With SevenNet-l3i5+D3(BJ) (machine-learned potential), we obtain for Zn₃Hg₂S₄Se (I4̄m2) a V/N of 22.5 Å³/atom. Calculations on CoNiAgSb₄ (C2/m) (-1% biaxial strain in the (010) plane) with PBEsol+DMFT yield a largest screened d-shell local moment in the paramagnetic phase of 0.196 Bohr magnetons, a maximum short-time (τ = 0) d-shell moment of 1.363 Bohr magnetons and a mass enhancement m*/m of 1.216. Calculations on YCo2Mg3 (P6/mmm) with PBEsol yield a lowest zone-center optical phonon frequency (negative if imaginary) of 63.52 cm⁻¹. Calculations on Ba₃SrZn₃Br₁₄ (P31m) with r2SCAN yield a formation energy from the elements of -1.96 eV per atom. Calculations on PdCuIn (P6̄m2) (on the lattice of AgCuIn) with PBEsol yield a DOS within ~0.4 eV of E_F of 0.359 states/eV per atom. With LDA, we obtain for Tl₆OSe₂ (P3̄m1) (remark: doubtful: it includes the strain energy of another functional's geometry) a formation energy from the elements of -0.34 eV per atom. Calculations on PbSnTe₂ (Pmm2) with PBEsol yield a V/N of 32.1 Å³/atom. With r2SCAN, we obtain for Pt₄Co₄Si₃Ge (Pm) a formation energy from the elements of -0.36 eV per atom. With PBEsol, we obtain for LaAlBi₂ (P6/mmm) a V/N of 29.0 Å³/atom. Calculations on LaRuCoSi₂ (I4̄m2) with r2SCAN yield a DOS within ~0.2 eV of E_F of 0.506 states/eV per atom, a G_VRH of 83.73 GPa, a Young's modulus (Voigt–Reuss–Hill average) of 205.0 GPa, a second-order elastic constant C11 of 264.2 GPa, a second-order elastic constant C12 of 102.1 GPa and a second-order elastic constant C13 of 77.02 GPa. Calculations on Hf₂Ti₂SnS₁₀ (C2/m) (+2.4% biaxial strain in the (100) plane) with rev-vdW-DF2 yield an average electron effective mass of 0.70 m_0. With LDA, we obtain for RuCo₂Ni (Cm) (+2.25% shear strain between [100] and [010]) a DOS within ~0.2 eV of E_F of 1.567 states/eV per atom, an avg. Fermi velocity v_F of 2.322 10⁵ m/s, a spin polarization ratio near the Fermi energy of -9.14 % and a largest atomic spin magnetic moment of 0.984 Bohr magnetons. With PET-MAD-S 1.6 (machine-learned potential), we obtain for NbRh₃B (Pm3̄m) a longitudinal wave velocity of the polycrystalline aggregate of 5.935 km/s, an isotropic aggregate V_S of 3.076 km/s and a Debye temperature Θ_D from the average sound velocity of 429.8 K. Calculations on VRuCoGa (F4̄3m) with PBEsol yield a V/N of 12.4 Å³/atom. With PBEsol, we obtain for Ga₃AlPSb₃ (Pmm2) (remark: doubtful: the gap is so narrow that the bands may be crossed or inverted) a calculated energy band gap of 0.12 eV. With MACE-MPA-0 (machine-learned potential), we obtain for Nb₈Ti₃AlMo₄ (Pm3̄m) a G_VRH of 27.17 GPa, a Young's modulus (Voigt–Reuss–Hill average) of 77.11 GPa, a second-order elastic constant C11 of 236.4 GPa, a second-order elastic constant C12 of 120.0 GPa, a second-order elastic constant C44 of 15.39 GPa and a polycrystalline Poisson's ratio ν (Hill average) of 0.419. Calculations on K₂SrCd₂Te₄ (C2/m) (-1.6% biaxial strain in the (010) plane) with r2SCAN yield an average electron effective mass of 0.25 m_0. Calculations on α-Ta2C (P-3m1) (+1.12% shear strain between [1-100] and [0001]) with MS2 (remark: doubtful: the k-mesh, or the interpolation on it, may be too coarse) yield a DOS within ~0.2 eV of E_F of 0.241 states/eV per atom. Calculations on HfFe5 (F-43m) (-2% biaxial strain in the (001) plane) with PET-OMat-S (machine-learned potential) yield a V/N of 12.6 Å³/atom. Calculations on antimony sulfide (R3̄c) (on the lattice of Sb2Se3) with PBEsol yield an average electron effective mass of 0.25 m_0. With PBEsol, we obtain for Cd₃Zn₃S₂Se₄ (Pm) (-0.8% biaxial strain in the (001) plane) a hole eff. mass (directional harmonic avg.) of 0.255 m_0, an elastic strain energy of 1.209 meV/atom and a mean in-plane normal stress in the tension-positive convention of -0.858 GPa. With TM, we obtain for V₂CrB₆ (P6/mmm) a DOS within ~0.2 eV of E_F of 0.427 states/eV per atom, a spin polarization ratio near the Fermi energy of -2.54 % and a largest atomic spin magnetic moment of 1.308 Bohr magnetons. With LDA, we obtain for C₁₀H₆Al₂F₄N₄ (C2/m) (remark: doubtful: it includes the strain energy of another functional's geometry) a formation energy from the elements of -0.63 eV per atom. Calculations on MgZn₆Se₅Te₂ (R3m) with HSE06 yield a calculated energy band gap of 1.27 eV.